DFT results

Q: What does CCSD(T)//ωB97X-D3(BJ) give for the gas-phase dissociative electron attachment e⁻ + BMeI2 → BI2⁻ + CH3 (remark: not checked against measurements)?
A: The thermochemical reaction threshold ΔE(0 K) is 2.34 eV.

Task: estimate the PBE0-D3(BJ)//ωB97X-D3(BJ) result for the gas-phase dissociative ionization e⁻ + AlH(OH)2 → AlH(OH) + OH⁺ + 2 e⁻ (remark: not checked against measurements).
Answer: thermochemical reaction threshold ΔE(0 K) 18.24 eV

Task: estimate the ωB97M-V//ωB97X-D3(BJ) result for the gas-phase dissociative electron attachment e⁻ + Ru(CO)(NH3) → Ru(NH3)⁻ (as loosely held pieces) + CO (remark: not checked against measurements).
Answer: thermochemical reaction threshold ΔE(0 K) 1.91 eV

Q: What does B2GP-PLYP-D3(BJ)//ωB97X-D3(BJ) give for the gas-phase dissociative ionization e⁻ + SiBr(OMe)2 → SiBr(OMe) + OCH3⁺ (rearranged) + 2 e⁻ (remark: not checked against measurements)?
A: The thermochemical reaction threshold ΔE(0 K) is 10.10 eV.

Task: estimate the ωB97M-V//ωB97X-D3(BJ) result for the gas-phase dissociative ionization e⁻ + BMe2(NHMe) → BMe2⁺ + NHMe + 2 e⁻ (remark: not checked against measurements).
Answer: thermochemical reaction threshold ΔE(0 K) 11.49 eV

Task: estimate the CCSD(T)//ωB97X-D3(BJ) result for the gas-phase dissociative ionization e⁻ + SnMeEt → SnMe⁺ + C2H5 + 2 e⁻ (remark: not checked against measurements).
Answer: thermochemical reaction threshold ΔE(0 K) 8.98 eV

Q: What does B2GP-PLYP-D3(BJ)//ωB97X-D3(BJ) give for the gas-phase ion-pair formation e⁻ + Ir(C5Me5)(C2H4) → Ir(C2H4)⁺ + C5Me5⁻ + e⁻ (remark: not checked against measurements)?
A: The thermochemical reaction threshold ΔE(0 K) is 10.74 eV.

Task: estimate the CCSD(T)//ωB97X-D3(BJ) result for dissociative electron ionisation of an isolated TeBr3 molecule into TeBr2⁺, atomic bromine and 2 outgoing electrons (remark: not checked against measurements).
Answer: thermochemical reaction threshold ΔE(0 K) 9.56 eV

Q: What does ωB97M-V//ωB97X-D3(BJ) give for the gas-phase dissociative electron attachment e⁻ + SiH3(StBu) → SiH3 + StBu⁻ (remark: not checked against measurements)?
A: The thermochemical reaction threshold ΔE(0 K) is 1.61 eV.

Task: estimate the PBE0-D3(BJ)//ωB97X-D3(BJ) result for the gas-phase dissociative electron attachment e⁻ + InCl2(NEt2) → InCl(NEt2) + Cl⁻ (remark: not checked against measurements).
Answer: thermochemical reaction threshold ΔE(0 K) 0.06 eV

Task: estimate the r2SCAN-D4//ωB97X-D3(BJ) result for the gas-phase dissociative ionization e⁻ + GeH2(NCMe) → GeH(NCMe) + H⁺ + 2 e⁻ (NCMe: acetonitrile) (remark: not checked against measurements).
Answer: thermochemical reaction threshold ΔE(0 K) 16.40 eV

Task: estimate the PBE0-D3(BJ)//ωB97X-D3(BJ) result for the gas-phase dissociative ionization e⁻ + HfCl4(PMe3) → HfCl3(PMe3) + Cl⁺ + 2 e⁻ (remark: not checked against measurements).
Answer: thermochemical reaction threshold ΔE(0 K) 17.99 eV

Q: What does B2GP-PLYP-D3(BJ)//ωB97X-D3(BJ) give for the gas-phase ion-pair formation e⁻ + Ta(O)H(OiPr)2 → Ta(O)H(OiPr)⁻ + OiPr⁺ (rearranged) + e⁻ (remark: not checked against measurements)?
A: The thermochemical reaction threshold ΔE(0 K) is 10.18 eV.

Task: estimate the CCSD(T)//ωB97X-D3(BJ) result for the gas-phase dissociative ionization e⁻ + AlCpCl → AlCl⁺ + Cp + 2 e⁻ (remark: not checked against measurements).
Answer: thermochemical reaction threshold ΔE(0 K) 10.79 eV

Q: What does PBE0-D3(BJ)//ωB97X-D3(BJ) give for the gas-phase dissociative ionization e⁻ + GeMe2(NMe2) → GeMe(NMe2) + CH3⁺ + 2 e⁻ (remark: not checked against measurements)?
A: The thermochemical reaction threshold ΔE(0 K) is 11.51 eV.

Task: estimate the B2GP-PLYP-D3(BJ)//ωB97X-D3(BJ) result for the gas-phase ion-pair formation e⁻ + IrI3 → IrI2⁺ + I⁻ + e⁻ (remark: not checked against measurements; a ground state's spin is unsure).
Answer: thermochemical reaction threshold ΔE(0 K) 7.67 eV

Task: estimate the ωB97M-V//ωB97X-D3(BJ) result for the gas-phase dissociative electron attachment e⁻ + WO2(OH)(OtBu) → WO(OH)(OtBu)⁻ + O (remark: not checked against measurements).
Answer: thermochemical reaction threshold ΔE(0 K) 6.17 eV

Task: estimate the CCSD(T)//ωB97X-D3(BJ) result for the gas-phase dissociative ionization e⁻ + InMe(NMe2) → InMe⁺ + NMe2 + 2 e⁻ (remark: not checked against measurements).
Answer: thermochemical reaction threshold ΔE(0 K) 8.50 eV

Q: What does r2SCAN-D4//ωB97X-D3(BJ) give for dissociative electron attachment to gas-phase Ir(O2CH)3 producing Ir(O2CH)2⁻ and O2CH (remark: not checked against measurements; a ground state's spin is unsure)?
A: The thermochemical reaction threshold ΔE(0 K) is 1.87 eV.

Task: estimate the PBE0-D3(BJ)//ωB97X-D3(BJ) result for the gas-phase dissociative ionization e⁻ + GaH3(py) → GaH2(py) + H⁺ + 2 e⁻ (py: pyridine) (remark: not checked against measurements).
Answer: thermochemical reaction threshold ΔE(0 K) 16.85 eV

Task: estimate the r2SCAN-D4//ωB97X-D3(BJ) result for the gas-phase ion-pair formation e⁻ + InMe2(OSiH3) → InMe(OSiH3)⁺ + CH3⁻ + e⁻ (remark: not checked against measurements).
Answer: thermochemical reaction threshold ΔE(0 K) 9.34 eV

Q: What does ωB97M-V//ωB97X-D3(BJ) give for In⁺ formation with allyl radical loss by electron impact in the gas phase (e + In(C3H5) → In⁺ + C3H5 + 2e) (remark: not checked against measurements; a structure keeps a stray imaginary mode)?
A: The thermochemical reaction threshold ΔE(0 K) is 7.64 eV.

Q: What does r2SCAN-D4//ωB97X-D3(BJ) give for the gas-phase dissociative ionization e⁻ + iPr → CMe2 + H⁺ + 2 e⁻ (parent molecule: isopropyl radical) (remark: not checked against measurements; a ground state's spin is unsure)?
A: The thermochemical reaction threshold ΔE(0 K) is 18.22 eV.

Q: What does ωB97M-V//ωB97X-D3(BJ) give for the InI2 + F⁺ + 2e⁻ channel in the electron ionization of gas-phase InFI2 (remark: not checked against measurements)?
A: The thermochemical reaction threshold ΔE(0 K) is 21.90 eV.